Simulation summary

Mg2Zn4S2TeSe3 (space group C2)
functional: r²SCAN
density: 4.318 g/cm³
mean nearest-neighbour distance: 2.449 Å
lattice constant a: 5.748 Å
unit-cell parameter b: 17.20 Å
cell length c: 5.746 Å
conventional unit cell angle β: 90.24 deg

SrAuSb (space group P-6m2)
functional: WC
calculated VBM–CBM gap: 0.00 eV

YTiRh2 (space group P4/mmm)
functional: PBEsol
bulk modulus B0: 152 GPa

Cd2HgS2Te (space group I-4m2)
functional: AK13
calculated VBM–CBM gap: 1.31 eV

GaAsSSe3 (space group P1)
functional: PBEsol
remark: doubtful
mean clamped-ion dielectric constant: 9.613
zero-frequency electronic refractive index (directional average): 3.100

Sr2SbSnBi (space group P21/m)
functional: r²SCAN
density: 5.516 g/cm³
mean nearest-neighbour distance: 3.108 Å
lattice constant a: 7.107 Å
unit-cell parameter b: 4.718 Å
cell length c: 11.75 Å
conventional unit cell angle β: 107.3 deg

VTl2F4 (space group I4/mmm), +2.4% biaxial strain parallel to (001)
functional: AM05+U
largest single-site spin moment (m_max): 2.710 μ_B

Si2GeSn (space group R3m), at 8 GPa
functional: r²SCAN
D(E) averaged from about 0.2 eV below to about 0.2 eV above EF: 0.062 states/eV per atom